## amorphous oxide of In and Ga in the atomic ratio 3:1, 9 non-hydroxyl O atoms (those within 4 Å of the defect) at interstitial H (charge -1; as a hydroxyl; nearest metals In at 2.5 Å, Ga at 2.7 Å, In at 2.8 Å, In at 2.8 Å and In at 3.1 Å)
DFT (r2SCAN) results
remark: not checked against measurements; a learned potential made the glass; metals trap two of the electrons, and in HSE06 such forms are almost never as stable as charge +1; without the cell's charged background, about 0.2 eV higher per unit of positive charge
mean initial-state O 1s binding-energy shift (relative to the same atoms without the defect): -0.01 eV

## wurtzite AlN(0001) capacitor with shorted RhAl(110) electrodes, 8 cation planes thick, CsCl-type RhAl strained to fit the film, abrupt single-domain model, polarized from bottom to top, with one N moved from the film's outermost layer into the electrode at the top interface, one per 83 Å², neutral cell
r²SCAN+rVV10 results
remark: not checked against measurements; the electrode is strained by up to 6.4%
energy to move that N into the electrode: 4.61 eV
number of electrons that the defect gives the bottom electrode's own atoms (Bader): -0.11
number of electrons that the defect gives the top electrode's own atoms (Bader): -0.96
Bader charge of the moved N: -1.94 e
depth of the moved N past the electrode's first metal plane: 2.14 Å

## hydroxylated monoclinic HfO2 (001) with a bridging OH density of 7.6 nm⁻², reaction O-H* + O-SiCl3* → (O)2SiCl2* + HCl (later ligand exchange; following O-H* + SiCl4 → O-SiCl3* + HCl; the grafted Si is bonded to two O and one OH of the surface), 1.06 nm² surface cell
r²SCAN+rVV10 results
remark: this method missed its lab check on barriers; the forward barrier counts from a state in which a bond has already changed
activation barrier (from an intermediate): 0.91 eV
reverse barrier (from an intermediate): 0.93 eV
overall barrier (largest rise from any state to a later one, desorption included): 1.11 eV

## (001)-oriented polar orthorhombic ZrO2 (space group Pca2_1) between short-circuited nitrogen-terminated WN(0001) electrodes, monodomain ferroelectric 8 cation layers thick, NiAs-phase WN strained to be commensurate with it, sharp interfaces, zero of polarization at cubic fluorite
PBEsol in Quantum ESPRESSO on r²SCAN+rVV10 geometries results
remark: the same calculation in HSE06 missed its lab check; the electrode is strained by up to 6.8%; an electrode reconstructed
electron barrier (interface that the polarization points away from): 0.87 eV
electron barrier (interface that the polarization points toward): 2.88 eV
hole barrier (interface that the polarization points toward): 1.00 eV

## Y2O3 glass, reaction Y-O + HCl → Y-Cl + H-O of one molecule with one Y-O bond, one 2.27 Å Y–O bond selected for low product energy, attacked Y with 7 O neighbours, leaving O with 4 Y neighbours at 93°, 123° and 133° to the bond
PBE0-D3(BJ) on r²SCAN+rVV10 geometries results
remark: a learned potential made the glass
calculated gap of the cell at Γ (before the molecule comes): 6.05 eV

## Ir (Fm-3m), bismuth diffusion by exchange with a vacancy, substitutional on the Ir site, paired with V_Ir
optB86b-vdW on r²SCAN geometries results
remark: not checked against measurements
migration barrier (in all three dimensions): 2.64 eV
top of the highest hop in which the guest moves (above the lowest guest-vacancy pair): 0.60 eV
solute-vacancy binding energy (positive if they attract): 0.86 eV

## interstitial H near the interface of Al2O3 on In-terminated InP(001), 1.5 Å into the InP from interface 2, the lower cation-terminated (001) face of InP against Al2O3, bonded to 1 P at charge +1, bonded to 2 In at charge -1
TASK results
remark: one site in one model; the same calculation in HSE06 missed its lab check
effective correlation energy U (charge 0): -0.59 eV

## gaseous ReI5, name: rhenium pentaiodide
G0W0@ωB97X-D3(BJ)//ωB97X-D3(BJ) results
remark: not checked against measurements
binding energy of occupied level 7 (counted from the highest, with levels of like energy grouped): 9.9 eV
binding energy of occupied level 8 (counted from the highest, with levels of like energy grouped): 11.1 eV
binding energy of occupied level 9 (counted from the highest, with levels of like energy grouped): 11.7 eV
binding energy of occupied level 10 (counted from the highest, with levels of like energy grouped): 12.0 eV
binding energy of occupied level 11 (counted from the highest, with levels of like energy grouped): 12.4 eV
binding energy of occupied level 12 (counted from the highest, with levels of like energy grouped): 12.5 eV

## BeTe (F-43m), (100) surface, 19.8 Å slab, relaxed in the 1×1 cell, cut between atomic planes 1.42 Å apart, with Be outermost on one side and Te on the other, on the side cut with Be outermost, for the Be atom 1.48 Å below the outermost atom
DFT (r2SCAN) results
remark: the clean faces are a reconstruction, which may need heat to form; may depend on the slab's thickness
outward displacement from the bulk site: 0.15 Å
lateral displacement from the bulk site: 0.16 Å
Bader charge: 1.44 e
shortest Be-Be distance: 2.327 Å

## SiH2I adsorbed on Si-terminated MnP-type RhSi(011) (axes b < a < c) precovered with 10.1 F per nm², 1.58 nm² cell
rev-vdW-DF2 results
remark: the surface itself rearranges; the layer rearranges into a lower form than its reference; the layer has a lower arrangement that the search missed; may include a further rebuilding of the surface
shortest bond from adsorbate Si to surface Rh: 2.30 Å
shortest bond from adsorbate H to surface Rh: 1.68 Å
longest Si-H bond length within the adsorbate: 1.75 Å
Si-I bond length within the adsorbate: 2.44 Å

## Mo(CO)6 adsorbed on Mo/Si-terminated tetragonal MoSi2(110)
rev-vdW-DF2 results
zero-point energy change on adsorption: -0.04 eV
net Bader charge on the adsorbate: -1.05 e
work function change on adsorption (one adsorbate per 1.61 nm²): 0.53 eV
highest harmonic wavenumber of the adsorbate: 2030 cm-1

## O3 on clean α-Al2O3(1-102), molecular adsorbate, areal density 0.82 nm⁻²
RPBE-D3//r²SCAN+rVV10 results
remark: the gap nearly closes, so it's sensitive to the cell and method
adsorption energy (negative if bound): -1.00 eV

## Si(100)-(2×1), with one H on each dimer atom, then modified (H replaced by I: 5.1 per nm²), recoil ejection of SiI from the surface, kick along the outward normal to the group SiI as a whole, which has 3 Si-Si bonds to the surface and whose Si lies 2.35 Å below the highest atom, 1.18 nm² cell at 0 K, one trajectory after a recoil of 28.13 eV, the departing fragment being the kicked atoms with any ligands that hung on them, less any that have broken away
r²SCAN molecular dynamics results
magnetic moment within the departing fragment's atomic spheres (at 66.31 fs): 0.05 μB
magnetic moment within the departing fragment's atomic spheres (at 76.52 fs): 0.06 μB
magnetic moment within the departing fragment's atomic spheres (at 127.59 fs): 0.50 μB
magnetic moment within the departing fragment's atomic spheres (at 142.76 fs): 0.56 μB

## reaction Al(dmap)(CH3)* → Al(CH3)* + dmap* on Al/Cu-terminated θ-CuAl2(101), dmap: 1-dimethylamino-2-propoxide
RPBE//rev-vdW-DF2 results
activation barrier from the adsorbed reactant: 1.26 eV

## the reaction RuCl2(CO)3* + Si* → RuCl(CO)3* + SiCl* on Ru(0001)
harmonic transition-state theory on optB88-vdW//rev-vdW-DF2 results
remark: the same calculation in rev-vdW-DF2 missed its lab check on barriers; a ligand is bound by another atom than usual; only an estimate, as no saddle converged; further bonds break past the saddle
log10 of the backward rate constant in s⁻¹ (300 °C, per site at unit coverages): 3.4

## LaSi2 (I4_1/amd), lanthanum atoms randomly occupying silicon lattice sites, Si-site fraction 9%, overall site fraction 6.2/100
r²SCAN on PBEsol geometries results
remark: from only two cells; the lattice partly rebuilt itself on relaxing; a cell changed shape, which a film might not allow
density of states at the Fermi level: 0.50 states/(eV atom)

## InGaZnO4 in the amorphous phase, Ga atom (bonded to 4 O; 3.67 Å from the defect) at an O vacancy holding one H (charge -1; as H on metal; the missing O was bonded to 1 In, 2 Ga and 1 Zn; nearest metals Zn at 1.9 Å, Ga at 1.9 Å, In at 2.5 Å, Ga at 2.9 Å and Ga at 3.1 Å)
DFT (r2SCAN) results
remark: not checked against measurements; a learned potential made the glass; it may ionize in a larger cell; metals trap two of the electrons, and in HSE06 such forms are almost never as stable as charge +1; includes a lasting rearrangement of the glass; without the cell's charged background, about 0.2 eV higher per unit of positive charge; with the core hole its sign may differ
initial-state Ga 1s binding-energy shift (relative to its element's mean in the defect-free film): -0.10 eV
initial-state Ga 1s binding-energy shift (relative to the same atom without the defect): 0.12 eV

## amorphous Al2O3 film on amorphous InGaZnO4, O atom (bonded to 1 S at 1.54 Å, 1 Al at 1.87 Å and 1 In at 2.43 Å; bonded to the added S; at the interface) at an O vacancy with added S (charge +6; 0.9 Å into the amorphous InGaZnO4 from the interface) in a stack
HSE06 ΔSCF results
remark: atoms' shifts narrowly missed their lab check; one small model of the interface; includes a wider rearrangement of the stack; an unsure alignment; atoms move off their sites
core-level O 1s binding-energy shift (relative to the mean line inside the atom's own layer without the defect): 3.36 eV

## ordered In0.25Al0.75P (P-43m), interstitial oxygen atom, ordered alloy
hybrid DFT (HSE06) results
remark: a lower state may be missing; a charge may not be stable; the host's gap may be too narrow; this method missed its lab check
transition level above valence band (0/-2): 1.66 eV
transition level below conduction band (0/-2): 0.74 eV

## the reaction Al(CH3CH(CH2)CH3)2(Cp)* → Al(CH3CH(CH2)CH3)2* + (Cp)* on Al-terminated NiAl(100)
r²SCAN+rVV10//rev-vdW-DF2 results
remark: the same calculation in rev-vdW-DF2 missed its lab check; a bond is so stretched that an adsorbate may be little more than its pieces; an adsorbate's ring lies on the surface, and has nearly left its metal; the barrier may be far too high, as the path may not begin at the reactant's lowest pose; the path may not begin at the reactant's pose
activation barrier from the adsorbed reactant: 1.36 eV

## o-phase Hf0.5Zr0.5O2(100) on an amorphous SiO2 layer, Hf atom (bonded to 7 O at 2.02 to 2.50 Å and 1 Cl at 2.52 Å; bonded to the added Cl; 0.7 Å into the orthorhombic Hf0.5Zr0.5O2 from the interface) at an O vacancy with added Cl (charge +1; 0.6 Å into the orthorhombic Hf0.5Zr0.5O2 from the interface) in a stack
PBEsol ΔSCF on HSE06 geometries results
remark: atoms' shifts narrowly missed their lab check; one small model of the interface; the alloy is an ordered stand-in; the frozen core made Hf's shifts 21% too large in test molecules
core-level Hf 4f binding-energy shift (relative to the same atom without the defect): 0.55 eV
initial-state part of the Hf 4f shift (relative to the same atom without the defect): 0.67 eV
final-state (screening) part of the Hf 4f shift (relative to the same atom without the defect): -0.12 eV

## hydroxylated hexagonal La2O3(0001), with 10.0 OH per nm², band of the O-H stretch of hydrogen-bonded OH bonded to Hf and two La (one mode per cell) at the reacting site after the step O-H* + HfCl4 → O-HfCl3* + HCl, 1.2 nm² cell
DFT-PBEsol results
remark: one of several forms of this termination; the product may have lower forms
mean length of the stretching bonds: 1.007 Å

## HCHO_ads on rhodium (100)
rev-vdW-DF2 results
shortest bond from adsorbate C to surface Rh: 2.10 Å
shortest bond from adsorbate H to surface Rh: 1.86 Å
shortest bond from adsorbate O to surface Rh: 2.11 Å
longest C-H bond length within the adsorbate: 1.18 Å
C-O bond length within the adsorbate: 1.38 Å

## V_O–2F complex near the interface of a-La2O3 on a-HfO2, 0.5 Å into the a-HfO2 from interface 1
HISS results
remark: one site in one model; includes a wider rearrangement of the stack; involves a charge at which the stack's own anions bond to each other; its depth differs with its charge; the same calculation in HSE06 missed its lab check
transition level above valence band of amorphous La2O3 (+3/+2): 1.48 eV
transition level above valence band of amorphous La2O3 (+2/0): 1.71 eV